Simulation summary

r²SCAN run on CdAs2 [I4122], Zn substituting for Cd, 1 in 8 finished: substitution energy = 0.08 eV
LDA run on ScSbTe [I4/mmm], Te-site Cl (Cl_Te), 1 in 10 (remark: doubtful: it includes the strain energy of another functional's geometry) finished: substitution energy = -1.12 eV
MACE-MPA-0 (machine-learned potential) run on Mg2CdSe3 [Cc], Se-site I (I_Se) (site 2 of 3), 1 in 18 finished: substitution energy = 0.93 eV
LDA run on In6P2AsSb3 [Pm], Sb-site Te (Te_Sb) (site 3 of 3), 1 in 6 (remark: doubtful: it includes the strain energy of another functional's geometry) finished: substitution energy = -0.05 eV
AM05 run on TiSn3S6Se2 [C2], Se-site Sb (Sb_Se), 1 in 4 (remark: doubtful: it includes the strain energy of another functional's geometry) finished: substitution energy = 1.21 eV
LDA run on GaAl7P3As5 [Pm], Cd substituting for Al (site 6 of 7), 1 in 14 (remark: doubtful: it includes the strain energy of another functional's geometry) finished: substitution energy = 1.67 eV
r2SCAN+D3(BJ) run on Cu2CdSiS4 [Pmn21], Ge substituting for Cu, 1 in 8 (remark: doubtful: it includes the strain energy of another functional's geometry) finished: substitution energy = 2.83 eV
PBEsol run on Ga4AlSb5 [F222], Sb-site Ge (Ge_Sb) (site 3 of 3), 1 in 15 finished: substitution energy = 0.14 eV